Task: estimate the TASK result for a near-interface N dangling bond with mixed back bonds (two Al, one Ga) for Si3N4 on polar-oriented Al0.25Ga0.75N (1.0 Å into the Al0.25Ga0.75N from interface 2, the N face, (000-1), of Al0.25Ga0.75N against Si3N4) (remark: one site in one model; the same calculation in HSE06 failed its lab check on Si and SiC).
Answer: 0/-1 trap level above the Al0.25Ga0.75N valence band edge 0.90 eV

Task: estimate the HSE result for missing N atom near the interface of an Al2O3 film on Al0.25Ga0.75N(0001) (6.1 Å into the Al0.25Ga0.75N from interface 2, the N face, (000-1), of Al0.25Ga0.75N against Al2O3, at a site bonded to 1 Al + 3 Ga) (remark: one site in one model; this method missed its lab check).
Answer: +3/+1 trap level above the Al0.25Ga0.75N valence band edge 0.57 eV, distance below the Al0.25Ga0.75N CBM of the Fermi level at which charge states +3 and +1 have equal formation energy 3.14 eV, +3/+1 trap level above the valence band edge of amorphous Al2O3 1.62 eV, trap depth below the conduction band of amorphous Al2O3, +3/+1 transition 3.82 eV, +1/0 trap level above the Al0.25Ga0.75N valence band edge 3.33 eV and distance below the Al0.25Ga0.75N CBM of the Fermi level at which charge states +1 and 0 have equal formation energy 0.39 eV

Q: What does HISS give for a Ga dangling bond (backed by three N) with added H near the interface of SiO2 on the polar faces of Al0.25Ga0.75N (0.5 Å into the Al0.25Ga0.75N from interface 1, the metal face, (0001), of Al0.25Ga0.75N against SiO2) (remark: one site in one model; a metastable level in HSE06; a lower structure may be missing; the passivant doesn't stay bonded at the defect; the defect moves or rebonds away from this site; a nearby site is lower; a lower state of another sort isn't counted; the same calculation in HSE06 missed its lab check)?
A: The +2/+1 trap level above the Al0.25Ga0.75N valence band edge is 3.47 eV.

Task: estimate the HSE result for an N vacancy near the interface of pseudomorphic Al0.25Ga0.75N on GaN(0001) (3.5 Å into the Al0.25Ga0.75N from interface 1, the Ga face, (0001), of GaN against Al0.25Ga0.75N, at a site bonded to 1 Al + 3 Ga) (remark: one site in one model; a metastable level; this method missed its lab check).
Answer: +2/+1 trap level above the Al0.25Ga0.75N valence band edge 0.68 eV and distance below the Al0.25Ga0.75N CBM of the Fermi level at which charge states +2 and +1 have equal formation energy 3.03 eV